- Cu2OSe (P-4m2), +1.6% biaxial strain in the (001) plane: PBE+D3(BJ) density of states N(E) averaged over approximately EF ± 0.2 eV 0.445 states/eV per atom, average vF 4.677 10⁵ m/s
- VTa2C3 (I4/mmm), +1.5% biaxial strain in the (001) plane: DFT (PBEsol) density of states N(E) averaged over approximately EF ± 0.2 eV 0.444 states/eV per atom, E(ε) − E(0) 11.68 meV/atom, average in-plane stress (tensile positive) 11.43 GPa
- GeZnTe2 (I4/mcm), on the lattice of SnZnTe2: LDA (VWN) density of states N(E) averaged over approximately EF ± 0.2 eV 0.508 states/eV per atom
- Pd9Fe (P-6m2), on the lattice of FeCo9: revPBE density of states N(E) averaged over approximately EF ± 0.2 eV 1.309 states/eV per atom, spin polarization near EF 5.87 %, highest spin moment of any atom 2.479 μ_B